Computed values

Task: estimate the PBEsol on r2SCAN geometries result for vacancy-mediated Li diffusion in Ni₂Si (Pnma) (substitutional on the Ni site, paired with a Ni vacancy, b < a < c setting) (remark: the same calculation in r2SCAN missed its lab check).
Answer: activation energy of diffusion at a fixed vacancy concentration 1.31 eV

Task: estimate the optB86b-vdW on r2SCAN geometries result for vacancy-mediated Sb diffusion in NbN (P6̄m2) (Nb-site substitutional–vacancy pair, vacancy also on the Nb site) (remark: the same calculation in r2SCAN missed its lab check).
Answer: activation energy of diffusion at a fixed vacancy concentration 2.70 eV

Q: What does r2SCAN give for Sc migration by the vacancy mechanism in WC (P-6m2) (on W's site, paired with a vacancy of W) (remark: this method missed its lab check; may not be converged with the cell's size)?
A: The activation energy of diffusion at a fixed vacancy concentration is 3.10 eV.

Q: What does RPBE on r2SCAN geometries give for vacancy-mediated Be diffusion in AlRu (Pm3̄m) (Al-site substitutional–vacancy pair, vacancy also on the Al site) (remark: the same calculation in r2SCAN missed its lab check; an upper bound; the vacancy wasn't relaxed in its final electronic state)?
A: The activation energy of diffusion at a fixed vacancy concentration is 2.75 eV.

Task: estimate the PBEsol on r2SCAN geometries result for In migration by the vacancy mechanism in HfC (Fm-3m) (on C's site, paired with a vacancy of C) (remark: the same calculation in r2SCAN missed its lab check).
Answer: activation energy of diffusion at a fixed vacancy concentration 3.46 eV

Q: What does PBEsol on r2SCAN geometries give for vacancy-mediated Hf diffusion in ScAl₃ (Pm3̄m) (starting from Hf_Al + V_Al, lowest-energy pair with Hf moved to the Sc site) (remark: the same calculation in r2SCAN missed its lab check; an upper bound)?
A: The activation energy of diffusion at a fixed vacancy concentration is 1.01 eV.

Q: What does RPBE on r2SCAN geometries give for vacancy-mediated Sn diffusion in VN (P6̄m2) (N-site substitutional–vacancy pair, vacancy also on the N site) (remark: the same calculation in r2SCAN missed its lab check; a structure wasn't relaxed in its final electronic state; an upper bound)?
A: The activation energy of diffusion at a fixed vacancy concentration is 2.71 eV.

Q: What does optB86b-vdW on r2SCAN geometries give for vacancy-mediated Ru diffusion in NiSi₂ (Fm3̄m) (Ni-site substitutional–vacancy pair, vacancy also on the Ni site) (remark: the same calculation in r2SCAN missed its lab check; an upper bound)?
A: The activation energy of diffusion at a fixed vacancy concentration is 3.68 eV.

Task: estimate the optB86b-vdW on r2SCAN geometries result for vacancy-mediated Ca diffusion in Nb₄N₃ (I4/mmm) (Nb-site substitutional–vacancy pair, vacancy also on the Nb site) (remark: the same calculation in r2SCAN missed its lab check).
Answer: activation energy of diffusion at a fixed vacancy concentration 3.34 eV

Q: What does RPBE on r2SCAN geometries give for Bi migration by the vacancy mechanism in TiC (Fm-3m) (on Ti's site, paired with a vacancy of Ti) (remark: the same calculation in r2SCAN missed its lab check; a lower path may be missing)?
A: The activation energy of diffusion at a fixed vacancy concentration is 2.38 eV.

Task: estimate the PBEsol on r2SCAN geometries result for vacancy-mediated Co diffusion in AlRh (Pm3̄m) (Rh-site substitutional–vacancy pair, vacancy also on the Rh site) (remark: the same calculation in r2SCAN missed its lab check; an upper bound).
Answer: activation energy of diffusion at a fixed vacancy concentration 3.49 eV

Q: What does RPBE on r2SCAN geometries give for vacancy-mediated Hf diffusion in MoSi₂ (I4/mmm) (Mo-site substitutional–vacancy pair, vacancy also on the Mo site) (remark: the same calculation in r2SCAN missed its lab check; may not be converged with the cell's size; an upper bound)?
A: The activation energy of diffusion at a fixed vacancy concentration is 5.59 eV.